Simulation summary

crystal & system & theory & remark & result \\
\hline
clean (0001) surface of ruthenium & reaction [C2H2N3]H* + HfCp(NMe2)3 → [C2H2N3]Hf(C5H5)(NMe2)2* + HNMe2 (HfCp(NMe2)3 = (cyclopentadienyl)tris(dimethylamido)hafnium) at a full inhibitor layer of 1,2,4-triazole (bound by triazole → C2H3N3*; 3.8 per nm²), less one molecule per cell,, 1.57 nm² slab cell, gas phase at 10 Pa & transition-state theory on rev-vdW-DF2//r²SCAN+rVV10 & not checked against measurements; an unconfirmed saddle; the separated products may be too high; with estimated vibrations & log10 of the site-normalised net rate (s⁻¹) at 150 °C, parallel reactions not considered 1.3; log10 of the site-normalised net rate (s⁻¹) at 250 °C, parallel reactions not considered -0.3; log10 of the site-normalised net rate (s⁻¹) at 350 °C, parallel reactions not considered -1.3 \\
methylated amorphous SiO2 (a model of SiOCH), with 2.8 Si-CH3 and 1.4 OH per nm² & reaction OH* + tBuCOOH → O2CtBu* + H2O (tBuCOOH = pivalic acid), 1.45 nm² cell, gas at 10 Pa & transition-state theory on ωB97M-V//r²SCAN+rVV10 & r2SCAN+rVV10 missed its lab check on sticking probabilities; one patch of a glass that a learned potential made; the slab may have a lower form & log10 of the site-normalised net rate (s⁻¹) at 150 °C, parallel reactions not considered -3.4; log10 of the site-normalised net rate (s⁻¹) at 250 °C, parallel reactions not considered -3.1; log10 of the site-normalised net rate (s⁻¹) at 350 °C, parallel reactions not considered -2.8; log10 of the site-normalised net rate (s⁻¹) at 450 °C, parallel reactions not considered -2.6 \\
Cu2O(100) with a bridging OH density of 5.6 nm⁻², as a model of the native oxide on Cu & reaction WCl5 → WCl4* + Cl* (with one of the surface's O pulled off it and onto the W, so that the unit has no bond to the surface), 1.43 nm² slab cell, gas phase at 10 Pa & transition-state theory on r²SCAN+rVV10 & this method missed its lab check on sticking probabilities; a lower path may exist; a lower, reacted state exists; an electron probably moves on adsorption; includes a rearrangement of the surface; other bonds change too; the product can fall back, so it assumes a further step that takes 1 s & log10 of the site-normalised net rate (s⁻¹) at 150 °C, parallel reactions not considered 0.5; log10 of the site-normalised net rate (s⁻¹) at 250 °C, parallel reactions not considered 0.4; log10 of the site-normalised net rate (s⁻¹) at 350 °C, parallel reactions not considered 0.4; log10 of the site-normalised net rate (s⁻¹) at 450 °C, parallel reactions not considered 0.4 \\
a-Si3N4 with 4.3 NH2/nm² and 4.3 NH/nm² & reaction Mo(CO)6 → MoC6O6(NH2)* (in which the surface's Si-N bond parts, with what it took from the surface in brackets) at a full inhibitor layer of HCOOH (bound by HCOOH + NH2* → CHO2* + NH3; 4.3 per nm²), 1.16 nm² slab cell, gas phase at 10 Pa & transition-state theory on ωB97M-V//r²SCAN+rVV10 & not checked against measurements; its edge-sharing tetrahedra may be unusually reactive; one patch of a glass that a learned potential made; the slab has a lower form; with estimated vibrations & log10 of the site-normalised net rate (s⁻¹) at 150 °C, parallel reactions not considered -14.5; log10 of the site-normalised net rate (s⁻¹) at 250 °C, parallel reactions not considered -12.1; log10 of the site-normalised net rate (s⁻¹) at 350 °C, parallel reactions not considered -10.5 \\
clean (110) surface of molybdenum & reaction [C6H17N2Si]* + Mo(C6H6)2 → [C6H17N2Si]Mo(C6H6)* + C6H6 at a full inhibitor layer of bis(dimethylamino)dimethylsilane (bound by SiMe2(NMe2)2 → SiC6H17N2* + ½ H2; 2.0 per nm²), 1.54 nm² slab cell, gas phase at 10 Pa & transition-state theory on optB88-vdW//r²SCAN+rVV10 & not checked against measurements; a spectator ligand has slipped on or left its metal; a structure isn't fully relaxed; from a constrained structure, not a true saddle; with estimated vibrations & log10 of the site-normalised net rate (s⁻¹) at 150 °C, parallel reactions not considered -22.9; log10 of the site-normalised net rate (s⁻¹) at 250 °C, parallel reactions not considered -18.0; log10 of the site-normalised net rate (s⁻¹) at 350 °C, parallel reactions not considered -14.6 \\
clean (111) surface of copper & reaction [C5HF6O2]* + Hf(NMe2)4 → NMe2* + [C5HF6O2]Hf(NMe2)3* (Hf(NMe2)4 = tetrakis(dimethylamido)hafnium) at a full inhibitor layer of hexafluoroacetylacetone (enol) (bound by Hhfac → C5HO2F6* + ½ H2; 2.7 per nm²), 1.48 nm² slab cell, gas phase at 10 Pa & transition-state theory on r²SCAN+rVV10 & not checked against measurements; a surface atom is drawn up, over an unknown barrier; from a constrained structure, not a true saddle; the product can fall back, so it assumes a further step that takes 1 s; with estimated vibrations & log10 of the site-normalised net rate (s⁻¹) at 150 °C, parallel reactions not considered -21.2; log10 of the site-normalised net rate (s⁻¹) at 250 °C, parallel reactions not considered -20.7; log10 of the site-normalised net rate (s⁻¹) at 350 °C, parallel reactions not considered -20.3 \\
amorphous Ta2O5 with 4.7 OH per nm² & reaction [C4H9S]* + MoO2Cl2 → Cl* + [C4H9S]MoO2Cl at a full inhibitor layer of butanethiol (bound by BuSH + OH* → C4H9S* + H2O; 3.1 per nm²), 1.27 nm² cell, gas at 10 Pa & transition-state theory on optB88-vdW//r²SCAN+rVV10 & not checked against measurements; an unconfirmed saddle; one patch of a glass that a learned potential made; the slab has a lower form; with estimated vibrations & log10 of the site-normalised net rate (s⁻¹) at 250 °C, parallel reactions not considered 2.7; log10 of the site-normalised net rate (s⁻¹) at 400 °C, parallel reactions not considered 1.7; log10 of the site-normalised net rate (s⁻¹) at 550 °C, parallel reactions not considered 1.1 \\
amorphous HfO2 with 6.7×10¹⁴ OH/cm² & reaction O-H* + HfCp(NMe2)3 → O-Hf(C5H5)(NMe2)2* + HNMe2 (HfCp(NMe2)3 = (cyclopentadienyl)tris(dimethylamido)hafnium) at a full inhibitor layer of bis(dimethylamino)dimethylsilane (bound by SiMe2(NMe2)2 + H* → SiC4H12N* + C2H7N; 1.7 per nm²), 1.19 nm² slab cell, gas phase at 10 Pa & transition-state theory on ωB97M-V//r²SCAN+rVV10 & not checked against measurements; a product has no bond to the surface, and might desorb; a surface atom is drawn up, over an unknown barrier; one patch of a glass that a learned potential made; with estimated vibrations & log10 of the site-normalised net rate (s⁻¹) at 150 °C, parallel reactions not considered -16.8; log10 of the site-normalised net rate (s⁻¹) at 250 °C, parallel reactions not considered -14.9; log10 of the site-normalised net rate (s⁻¹) at 350 °C, parallel reactions not considered -13.7 \\
clean (110) surface of tungsten & reaction Ru(EtCp)2 → Ru(EtCp)* + EtCp* (Ru(EtCp)2 = bis(ethylcyclopentadienyl)ruthenium) at a full inhibitor layer of ethanol (bound by EtOH → C2H5O* + ½ H2; 6.7 per nm²), 1.48 nm² slab cell, gas phase at 10 Pa & transition-state theory on r²SCAN+rVV10 & not checked against measurements; from a constrained structure, not a true saddle; the final products' energy is unknown; the inhibitors move aside, over an unknown barrier; with estimated vibrations & log10 of the site-normalised net rate (s⁻¹) at 150 °C, parallel reactions not considered -80.0; log10 of the site-normalised net rate (s⁻¹) at 250 °C, parallel reactions not considered -65.1; log10 of the site-normalised net rate (s⁻¹) at 350 °C, parallel reactions not considered -54.9 \\
amorphous Al2O3 with 7.2×10¹⁴ OH/cm² & reaction [C6H5N]H* + AlMe3 → [C6H5N]AlMe2* + CH4 (AlMe3 = trimethylaluminium) at a full inhibitor layer of aniline (bound by aniline + OH* → C6H6N* + H2O; 4.5 per nm²), 1.11 nm² slab cell, gas phase at 10 Pa & transition-state theory on rev-vdW-DF2//r²SCAN+rVV10 & not checked against measurements; one patch of a glass that a learned potential made; the slab has a lower form; with estimated vibrations & log10 of the site-normalised net rate (s⁻¹) at 150 °C, parallel reactions not considered -24.8; log10 of the site-normalised net rate (s⁻¹) at 250 °C, parallel reactions not considered -20.7; log10 of the site-normalised net rate (s⁻¹) at 350 °C, parallel reactions not considered -18.0 \\
clean TiN (100) facet & reaction HBpin → C6H12BO2* + H* (by C-H scission, with the H going to the surface's N; HBpin = pinacolborane), 1.16 nm² slab cell, gas phase at 10 Pa & transition-state theory on r²SCAN+rVV10 & this method missed its lab check on sticking probabilities; the product can fall back, so it assumes a further step that takes 1 s; with estimated vibrations & log10 of the site-normalised net rate (s⁻¹) at 150 °C, parallel reactions not considered -13.1; log10 of the site-normalised net rate (s⁻¹) at 250 °C, parallel reactions not considered -10.4; log10 of the site-normalised net rate (s⁻¹) at 350 °C, parallel reactions not considered -9.0; log10 of the site-normalised net rate (s⁻¹) at 450 °C, parallel reactions not considered -9.3 \\
amorphous TiO2 with 4.1×10¹⁴ OH/cm² & reaction O-H* + TiCl4 → O-TiCl3* + HCl at a full inhibitor layer of aniline (bound by aniline + OH* → C6H6N* + H2O; 2.7 per nm²), 1.46 nm² slab cell, gas phase at 10 Pa & transition-state theory on optB88-vdW//r²SCAN+rVV10 & not checked against measurements; one patch of a glass that a learned potential made; with estimated vibrations & log10 of the site-normalised net rate (s⁻¹) at 150 °C, parallel reactions not considered 2.9; log10 of the site-normalised net rate (s⁻¹) at 250 °C, parallel reactions not considered 4.2; log10 of the site-normalised net rate (s⁻¹) at 350 °C, parallel reactions not considered 4.2 \\